hexagonal chromium molybdenum vanadium nitride (Cr₂MoVN₄) in P-6m2, under biaxial strain of -2.25% in the (0001) plane by r2SCAN+rVV10 → density of states within about 0.2 eV of the Fermi level 0.440 states/eV per atom, energy relative to the unstrained cell 20.81 meV/atom, mean in-plane stress, positive in tension -18.03 GPa
tetragonal Ta-W-Ni compound Ta₅W₄Ni in P4/mmm by N12 → density of states within about 0.2 eV of the Fermi level 0.862 states/eV per atom
trigonal carbon diselenide in P-3m1 by r2SCAN+rVV10 → density of states within about 0.2 eV of the Fermi level 0.562 states/eV per atom, mean Fermi velocity 6.303 10⁵ m/s, energy relative to the R-3c structure 753.4 meV/atom
tetragonal Hf-Ta-Fe compound HfTa₂Fe₃ in P4/mmm, using the NbTa₂Fe₃ cell parameters by WC → density of states within about 0.2 eV of the Fermi level 0.746 states/eV per atom, spin polarisation near the Fermi level 67.99 %, largest spin moment on one atom 0.985 μB
monoclinic Sc₃Se₂S₂ in C2/m, uniaxial ε_[010] = +2%, ε⊥ = 0 by GGA-PBEsol → density of states within about 0.2 eV of the Fermi level 0.448 states/eV per atom, energy relative to the unstrained cell 2.987 meV/atom, uniaxial stress, positive in tension 2.330 GPa
orthorhombic Ca-La-Ir-Au compound CaLaIrAu in Amm2 by HLE17 → density of states within about 0.2 eV of the Fermi level 0.574 states/eV per atom, mean Fermi velocity 3.801 10⁵ m/s
rhombohedral HfZrCSi in R3m, using the HfTaCSi cell parameters by TPSS → density of states within about 0.2 eV of the Fermi level 0.309 states/eV per atom, mean Fermi velocity 6.168 10⁵ m/s
tetragonal neptunium rhodium germanide (NpRh₂Ge₂) in I4/mmm, under biaxial strain of +1% in the (110) plane by GGA-PBEsol → density of states within about 0.2 eV of the Fermi level 1.817 states/eV per atom, spin polarisation near the Fermi level 75.05 %, largest spin moment on one atom 3.651 μB, energy relative to the unstrained cell 3.156 meV/atom, mean in-plane stress, positive in tension 3.027 GPa